| compound | space group | method | energy relative to the P63mc phase [meV/atom] |
|---|---|---|---|
| SiC | P3m1, trigonal | PW91 | 1.06 |